Simulation summary

Calculations on SrNi$_2$Ge$_2$ (I4/mmm, no. 139) with PBE yield a magnetic moment of 0.00 μB/atom.
Calculations on lanthanum nitride (I4mm, no. 107) with r²SCAN yield a magnetic moment of 0.00 μB/atom.
Calculations on Y$_2$NiIr (Fm$\bar{3}$m, no. 225) with r²SCAN yield a magnetic moment of 0.00 μB/atom.
With r²SCAN, we obtain for NdAl3C3 (P63/mmc) (remark: 4f moments left out) a magnetic moment of 0.00 μB/atom.
Calculations on neodymium rhodium silicide (NdRh2Si2) (I4/mmm, #139) with r²SCAN (remark: 4f moments left out) yield a magnetic moment of 0.00 μB/atom.
Calculations on Mg$_2$GaTaO$_6$ (R3, no. 146) with r2SCAN+rVV10 yield a magnetic moment of 0.00 μB/atom.
With r²SCAN, we obtain for Nb$_3$GeN (Cmcm, no. 63) a magnetic moment of 0.00 μB/atom.
Calculations on Ti$_5$Te$_2$S$_2$ (C2/m, no. 12) with r2SCAN+rVV10 yield a magnetic moment of 0.00 μB/atom.
Calculations on calcium neptunate (C2/m, no. 12) with r²SCAN yield a magnetic moment of 0.17 μB/atom.
Calculations on Li2Lu2Cu2P3 (P-3m1) with r²SCAN yield a magnetic moment of 0.00 μB/atom.
With r2SCAN+rVV10, we obtain for K2LiTlCl6 (Fm-3m) a magnetic moment of 0.00 μB/atom.
Calculations on thorium digermanide (Cmcm, no. 63) with r²SCAN yield a magnetic moment of 0.00 μB/atom.
Calculations on PdHfS$_4$ (P$\bar{3}$m1, no. 164) with r2SCAN+rVV10 yield a magnetic moment of 0.00 μB/atom.
Calculations on Sr$_3$Sn$_2$O$_7$ (I4/mmm, no. 139) with r²SCAN yield a magnetic moment of 0.00 μB/atom.
Calculations on SrPdSb (Pnma, no. 62) with r2SCAN+rVV10 yield a magnetic moment of 0.00 μB/atom.
With PBE, we obtain for Ba$_3$LaBi$_2$ (Immm, no. 71) a magnetic moment of 0.00 μB/atom.
With r²SCAN, we obtain for Cu$_2$ZnO$_2$ (I4/mmm, no. 139) a magnetic moment of 0.00 μB/atom.
Calculations on YScAl$_2$O$_6$ (Pmn2$_1$, no. 31) with r²SCAN yield a magnetic moment of 0.00 μB/atom.
With r2SCAN+rVV10, we obtain for TlScSe2 (R-3m) a magnetic moment of 0.00 μB/atom.
Calculations on Hf$_2$Ir$_5$Au (P4/mmm, no. 123) with r²SCAN yield a magnetic moment of 0.00 μB/atom.
With r²SCAN, we obtain for AcPd$_2$Si$_2$ (I4/mmm, no. 139) a magnetic moment of 0.00 μB/atom.
Calculations on B20 iron germanide with r²SCAN yield a magnetic moment of 0.00 μB/atom. When it is measured, the saturation moment per atom is 0.5 μB (B20, bulk, field-saturated helimagnet).
Calculations on Rb3ZnH5 (I4/mcm) with r²SCAN yield a magnetic moment of 0.00 μB/atom.
With r²SCAN, we obtain for PbTeO3 (P41) a magnetic moment of 0.00 μB/atom.